Computed values

compound, space group, method, result
La2H5, R-3m, r2SCAN+rVV10, plasma frequency maximized over polarization directions 3.06 eV; range of the plasma energy ħω_p over all directions (highest minus lowest) 0.79 eV
Nb2PTe2, P-3m1, r2SCAN+rVV10, plasma frequency maximized over polarization directions 4.25 eV; range of the plasma energy ħω_p over all directions (highest minus lowest) 3.33 eV
PrPt, Cmcm, r2SCAN+rVV10, plasma frequency maximized over polarization directions 6.07 eV; range of the plasma energy ħω_p over all directions (highest minus lowest) 1.90 eV
Na2Bi5, P4/mbm, r2SCAN+rVV10, plasma frequency maximized over polarization directions 9.17 eV; range of the plasma energy ħω_p over all directions (highest minus lowest) 2.92 eV
NiNbTe5, Cmcm, r2SCAN+rVV10, plasma frequency maximized over polarization directions 4.05 eV; range of the plasma energy ħω_p over all directions (highest minus lowest) 2.66 eV
BaIr2, P6/mmm, r2SCAN+rVV10, plasma frequency maximized over polarization directions 4.77 eV; range of the plasma energy ħω_p over all directions (highest minus lowest) 3.73 eV
Li3Pt2BC, P-6m2, r2SCAN+rVV10, plasma frequency maximized over polarization directions 7.31 eV; range of the plasma energy ħω_p over all directions (highest minus lowest) 6.11 eV
Ti2InN, P63/mmc, r2SCAN+rVV10, plasma frequency maximized over polarization directions 3.38 eV; range of the plasma energy ħω_p over all directions (highest minus lowest) 0.20 eV
YZn5, P6/mmm, r2SCAN+rVV10, plasma frequency maximized over polarization directions 5.72 eV; range of the plasma energy ħω_p over all directions (highest minus lowest) 0.70 eV
RbCu6P2, P4/mmm, r2SCAN+rVV10, plasma frequency maximized over polarization directions 5.48 eV; range of the plasma energy ħω_p over all directions (highest minus lowest) 4.39 eV
LuPb2, I4/mmm, r2SCAN+rVV10, plasma frequency maximized over polarization directions 7.20 eV; range of the plasma energy ħω_p over all directions (highest minus lowest) 0.95 eV
Lu2Ir2Al, Immm, r2SCAN+rVV10, plasma frequency maximized over polarization directions 5.43 eV; range of the plasma energy ħω_p over all directions (highest minus lowest) 2.59 eV
CuAg5Al2, P4/mmm, r2SCAN+rVV10, plasma frequency maximized over polarization directions 7.03 eV; range of the plasma energy ħω_p over all directions (highest minus lowest) 0.11 eV
LaCoC, P42/mmc, r2SCAN+rVV10, plasma frequency maximized over polarization directions 2.20 eV; range of the plasma energy ħω_p over all directions (highest minus lowest) 1.02 eV
LaCu2, P6/mmm, r2SCAN+rVV10, plasma frequency maximized over polarization directions 5.75 eV; range of the plasma energy ħω_p over all directions (highest minus lowest) 1.35 eV
HfTaPb5Te, P4/nmm, r2SCAN+rVV10, plasma frequency maximized over polarization directions 5.80 eV; range of the plasma energy ħω_p over all directions (highest minus lowest) 4.33 eV
Rh3Ga2Pb, P6/mmm, r2SCAN+rVV10, plasma frequency maximized over polarization directions 5.75 eV; range of the plasma energy ħω_p over all directions (highest minus lowest) 3.22 eV
LuY2IrI3, P21/m, r2SCAN+rVV10, "plasma frequency maximized over polarization directions 2.32 eV; plasma frequency anisotropy ωp,mid/ωp,min 4.2"
Nb2CP, P63/mmc, r2SCAN+rVV10, plasma frequency maximized over polarization directions 5.63 eV; range of the plasma energy ħω_p over all directions (highest minus lowest) 0.65 eV
Re4Al11, P-1, r2SCAN+rVV10, plasma frequency maximized over polarization directions 1.93 eV; range of the plasma energy ħω_p over all directions (highest minus lowest) 0.69 eV
Ca2PdH5, Cmmm, r2SCAN+rVV10, plasma frequency maximized over polarization directions 2.37 eV; range of the plasma energy ħω_p over all directions (highest minus lowest) 1.20 eV
Y2Tl2C, P-3m1, r2SCAN+rVV10, plasma frequency maximized over polarization directions 4.91 eV; range of the plasma energy ħω_p over all directions (highest minus lowest) 3.10 eV
LaCuSb2, P4/nmm, r2SCAN+rVV10, "plasma frequency maximized over polarization directions 5.84 eV; plasma frequency anisotropy ωp,mid/ωp,min 3.9"
Na4AuBi5, P4/mmm, r2SCAN+rVV10, plasma frequency maximized over polarization directions 7.76 eV; range of the plasma energy ħω_p over all directions (highest minus lowest) 5.98 eV